Calculated properties

DFT-PBEsol run on AuCrV2O7 (C2), neutral O vacancy (next to 1 Au, 1 Cr and 1 V), 33-atom cell finished: total magnetization of the cell = 9 μB, maximum local spin moment = 2.142 μB
DFT-PBEsol run on BaSrTi2O6 (I4mm), neutral Ti vacancy, 30-atom cell (remark: doubtful: the moment doesn't fit the electron count, so bands are partly filled on this k-mesh) finished: total magnetization of the cell = 3.77 μB, maximum local spin moment = 0.458 μB
AM05 run on Al₂GaInO₆ (R3), neutral gallium vacancy defect, 40 atoms per supercell finished: total magnetization of the cell = 3 μB, maximum local spin moment = 0.406 μB
DFT-r2SCAN run on ZnMg₂O₃ (P3̄m1), nitrogen substituting for oxygen (next to 3 Mg and 3 Zn), site fraction 1/12 finished: total magnetization of the cell = 1 μB, maximum local spin moment = 0.488 μB
DFT-PBEsol run on WSeTe, indium substituting for tungsten in a sheet, site fraction 1/12 (remark: doubtful) finished: total magnetization of the cell = 1 μB
optB88-vdW run on cubic perovskite ZrBaO₃, scandium substituting for zirconium, site fraction 1/8 (remark: doubtful) finished: total magnetization of the cell = 0.011 μB, maximum local spin moment = 0.001 μB
WC run on beta-Li₃PO₄, tin substituting for phosphorus, site fraction 1/4 finished: total magnetization of the cell = 1 μB, maximum local spin moment = 0.151 μB
DFT-r2SCAN run on Zn₆SeS₂Te₃ (P31m), gallium substituting for zinc (next to 2 S, 1 Se and 1 Te), site fraction 1/18 (remark: doubtful: the moment doesn't fit the electron count, so bands are partly filled on this k-mesh) finished: total magnetization of the cell = 0.750 μB, maximum local spin moment = 0.172 μB
DFT-r2SCAN run on ordered AlP₀.₇₅As₀.₂₅ (Pm), neutral aluminum on the phosphorus site (site 1 of 3), 32 atoms per supercell finished: total magnetization of the cell = 1.999 μB, maximum local spin moment = 0.182 μB
HSEsol run on 2H-MoS₂, rhenium substituting for molybdenum, site fraction 1/8 (remark: doubtful) finished: total magnetization of the cell = 1 μB
DFT-r2SCAN run on TiSiO₄ (C2), niobium substituting for titanium, site fraction 1/6 finished: total magnetization of the cell = 1 μB, maximum local spin moment = 0.283 μB
mBJ run on TaYO₄ (P2₁), nitrogen substituting for oxygen (next to 3 O, 2 Ta and 2 Y), site fraction 1/16 finished: total magnetization of the cell = 1 μB, maximum local spin moment = 0.563 μB
PBEsol0 run on Zn₂Cd₃MgS₆ (P3m1), aluminum substituting for zinc (site 2 of 2), site fraction 1/6 (remark: doubtful) finished: total magnetization of the cell = 0.000 μB, maximum local spin moment = 0.000 μB
rSCAN run on Ga₃In₃PAs₅ (Pmm2), neutral arsenic vacancy defect (site 1 of 3), 24 atoms per supercell (remark: doubtful: the moment doesn't fit the electron count, so bands are partly filled on this k-mesh) finished: total magnetization of the cell = 0.889 μB, maximum local spin moment = 0.094 μB
DFT-PBEsol run on Rh₂MgO₄ (I4₁/amd), chromium substituting for rhodium, site fraction 1/8 finished: total magnetization of the cell = 3 μB, maximum local spin moment = 2.764 μB
DFT-PBE run on ordered InAs₀.₄Sb₀.₆ (Cm), neutral indium vacancy defect (site 4 of 5), 30 atoms per supercell (remark: doubtful: the moment doesn't fit the electron count, so bands are partly filled on this k-mesh) finished: total magnetization of the cell = 0.555 μB, maximum local spin moment = 0.082 μB
DFT-PBEsol run on YAlO3 (R32), Ti substituting for Y, 12.5% Ti finished: total magnetization of the cell = 0.999 μB, maximum local spin moment = 0.718 μB
DFT-PBEsol run on MgO, neutral magnesium vacancy defect, 32 atoms per supercell (remark: doubtful: the moment doesn't fit the electron count, so bands are partly filled on this k-mesh) finished: total magnetization of the cell = 1.755 μB, maximum local spin moment = 0.137 μB
LAK run on SnSSe (P3m1), P substituting for Se (site 2 of 3), 1 in 12 (remark: doubtful: the moment doesn't fit the electron count, so bands are partly filled on this k-mesh) finished: total magnetization of the cell = 0.778 μB, maximum local spin moment = 0.155 μB
DFT-r2SCAN run on SbAsO₄, nitrogen substituting for oxygen (site 3 of 3) in a sheet, site fraction 1/16 finished: total magnetization of the cell = 1 μB, maximum local spin moment = 0.605 μB
DFT (LDA) run on SnSiO4 (Cmmm), N substituting for O (4-fold site), under +3% of biaxial strain in the (010) plane ({110} on the underlying tetragonal axes), 3.12% N finished: total magnetization of the cell = 1 μB, maximum local spin moment = 0.720 μB
DFT-PBEsol run on TiCrLiO₄ (Imma), neutral lithium on the chromium site, 28 atoms per supercell (remark: doubtful: the moment doesn't fit the electron count, so bands are partly filled on this k-mesh) finished: total magnetization of the cell = 2.312 μB, maximum local spin moment = 1.921 μB
DFT-PBEsol run on antifluorite Rb₂S (Fm3̄m), iodine substituting for sulfur, I doping level: 25% (remark: doubtful) finished: total magnetization of the cell = 0.481 μB, maximum local spin moment = 0.006 μB
DFT-r2SCAN run on TaScBa₂O₆ (Amm2), phosphorus substituting for oxygen (next to 2 Ta), P doping level: 8.33% finished: total magnetization of the cell = 1 μB, maximum local spin moment = 0.358 μB